amorphous oxide of In and Zn in the atomic ratio 5:1, In atom (bonded to 5 O; to 6 O without the defect; 3.11 Å from the defect) at interstitial H (charge -1; as a hydroxyl; nearest metals Zn at 2.5 Å, In at 2.7 Å, In at 2.9 Å, In at 2.9 Å and In at 3.1 Å) / r²SCAN (remark: such values missed their lab check, which had only other elements; a learned potential made the glass; it may ionize in a larger cell; metals trap two of the electrons, and in HSE06 such forms are almost never as stable as charge +1; includes a lasting rearrangement of the glass) / ¹¹⁵In C_Q -262 MHz / electric field gradient asymmetry parameter 0.79
amorphous In-Zn oxide (In:Zn = 1:1), In atom (bonded to 6 O; 3.56 Å from the defect) at an O vacancy (charge +2; the missing O was bonded to 2 In and 2 Zn; nearest metals Zn at 2.1 Å, In at 2.3 Å, Zn at 2.5 Å, In at 3.0 Å and In at 3.6 Å) / LAK on r2SCAN geometries (remark: such values missed their lab check, which had only other elements; a learned potential made the glass; includes a lasting rearrangement of the glass) / ¹¹⁵In C_Q 187 MHz
amorphous oxide with a metal composition of In:Ga:Zn = 10:1:1, In atom (bonded to 5 O; 3.41 Å from the defect) at interstitial H (charge -1; as a hydroxyl; nearest metals In at 2.4 Å, In at 2.7 Å, In at 2.8 Å, Ga at 2.9 Å and In at 3.4 Å) / LAK on r2SCAN geometries (remark: such values missed their lab check, which had only other elements; a learned potential made the glass; the structure isn't a minimum in HSE06; it may ionize in a larger cell; metals trap two of the electrons, and in HSE06 such forms are almost never as stable as charge +1; includes a lasting rearrangement of the glass) / ¹¹⁵In C_Q -198 MHz
amorphous oxide of In and Ga in the atomic ratio 2:1, In atom (bonded to 6 O at 2.13 to 2.34 Å), defect-free, melt-quenched sample 5 / r²SCAN (remark: such values missed their lab check, which had only other elements; a learned potential made the glass) / ¹¹⁵In C_Q 143 MHz / electric field gradient asymmetry parameter 0.33
amorphous oxide of In and Ga in the atomic ratio 1:1, In atom (bonded to 5 O; 3.96 Å from the defect) at an O vacancy (charge 0; the missing O was bonded to 3 Ga; nearest metals Ga at 1.5 Å, Ga at 1.6 Å, Ga at 2.4 Å, In at 3.4 Å and Ga at 3.4 Å) / HSE06 on r2SCAN geometries (remark: such values missed their lab check, which had only other elements; a learned potential made the glass; the sign means little, as η is near 1) / ¹¹⁵In C_Q 203 MHz
amorphous oxide with a metal composition of In:Ga:Zn = 3:1:1, In atom (bonded to 5 O and 1 H; to 6 O without the defect; 1.99 Å from the defect) at an O vacancy holding two H (charge +2; as one H on metal and a hydroxyl; the missing O was bonded to 3 In and 1 Zn; nearest metals In at 2.1 Å, In at 2.2 Å, Zn at 2.7 Å, In at 2.7 Å and Zn at 2.9 Å) / r²SCAN (remark: such values missed their lab check, which had only other elements; a learned potential made the glass) / ¹¹⁵In C_Q -135 MHz / electric field gradient asymmetry parameter 0.35
amorphous oxide with a metal composition of In:Ga:Zn = 3:2:1, In atom (bonded to 6 O at 2.12 to 2.30 Å), defect-free, melt-quenched sample 7 / HSE06 on r2SCAN geometries (remark: such values missed their lab check, which had only other elements; a learned potential made the glass) / ¹¹⁵In C_Q 177 MHz
amorphous oxide with a metal composition of In:Ga:Zn = 2:3:1, In atom (with a share of the trapped electrons; neighbours O at 2.10, 2.13 and 2.16 Å; nearest metal Ga at 2.65 Å; 1.34 Å from the defect) at an O vacancy (charge 0; the missing O was bonded to 1 In and 2 Ga; nearest metals In at 1.3 Å, Ga at 1.8 Å, Ga at 2.4 Å, In at 3.3 Å and Zn at 3.5 Å) / LAK on r2SCAN geometries (remark: such values missed their lab check, which had only other elements; a learned potential made the glass; the sign means little, as η is near 1) / ¹¹⁵In C_Q -296 MHz / electric field gradient asymmetry parameter 0.92
amorphous oxide of In and Ga in the atomic ratio 1:2, In atom (bonded to 6 O; 3.96 Å from the defect) at interstitial H (charge -1; as H on metal; nearest metals Ga at 1.7 Å, In at 1.9 Å, Ga at 3.0 Å, Ga at 3.3 Å and In at 3.3 Å) / r²SCAN (remark: such values missed their lab check, which had only other elements; a learned potential made the glass; usually not the lowest form at this charge) / ¹¹⁵In C_Q -184 MHz / electric field gradient asymmetry parameter 0.66
a-In2O3, In atom (bonded to 5 O at 2.07 to 2.38 Å), defect-free, melt-quenched sample 5 / HSE06 on r2SCAN geometries (remark: such values missed their lab check, which had only other elements; a learned potential made the glass) / ¹¹⁵In C_Q 301 MHz
amorphous In-Zn oxide (In:Zn = 1:3), In atom (neighbours O at 2.01, 2.02, 2.09 and 2.16 Å; nearest metal Zn at 2.98 Å; 2.45 Å from the defect) at an O vacancy (charge +2; the missing O was bonded to 2 In and 2 Zn; nearest metals In at 2.4 Å, In at 2.5 Å, Zn at 2.5 Å, Zn at 2.9 Å and Zn at 2.9 Å) / r²SCAN (remark: such values missed their lab check, which had only other elements; a learned potential made the glass) / ¹¹⁵In C_Q 335 MHz / electric field gradient asymmetry parameter 0.65
amorphous oxide with a metal composition of In:Ga:Zn = 5:1:6, In atom (bonded to 6 O; 3.34 Å from the defect) at two interstitial H from a split H2 (charge 0; as one H on metal and a hydroxyl; the metals nearest to either H are Zn at 1.7 Å, Zn at 1.8 Å, In at 2.7 Å, Zn at 2.7 Å and Zn at 2.7 Å) / LAK on r2SCAN geometries (remark: such values missed their lab check, which had only other elements; a learned potential made the glass) / ¹¹⁵In C_Q 153 MHz
amorphous In-Zn oxide (In:Zn = 2:1), In atom (bonded to 5 O at 2.04 to 2.32 Å), defect-free, quenched sample 7 / r²SCAN (remark: such values missed their lab check, which had only other elements; a learned potential made the glass) / ¹¹⁵In C_Q 268 MHz / electric field gradient asymmetry parameter 0.78
amorphous oxide with a metal composition of In:Ga:Zn = 4:1:1, In atom (bonded to 6 O; 2.76 Å from the defect) at interstitial H (charge +1; as a hydroxyl; nearest metals In at 2.5 Å, In at 2.5 Å, In at 2.8 Å, In at 3.0 Å and In at 3.3 Å) / HSE06 on r2SCAN geometries (remark: such values missed their lab check, which had only other elements; a learned potential made the glass) / ¹¹⁵In C_Q 201 MHz
amorphous InGaZnO4 (cooled at 270 K/ps), In atom (bonded to 5 O; to 6 O without the defect; 3.49 Å from the defect) at an O vacancy with one H 4.6 Å away (charge +1; as H on metal; the missing O was bonded to 1 In and 3 Zn; the metals nearest to the vacant site are Zn at 1.9 Å, Zn at 2.3 Å, In at 2.6 Å, Zn at 2.9 Å and Ga at 3.2 Å) / LAK on r2SCAN geometries (remark: such values missed their lab check, which had only other elements; a learned potential made the glass; includes a lasting rearrangement of the glass) / ¹¹⁵In C_Q 347 MHz
amorphous oxide of In and Ga in the atomic ratio 3:1, In atom (bonded to 5 O at 2.09 to 2.17 Å), defect-free, melt-quenched sample 7 / r²SCAN (remark: such values missed their lab check, which had only other elements; a learned potential made the glass) / ¹¹⁵In C_Q 186 MHz / electric field gradient asymmetry parameter 0.55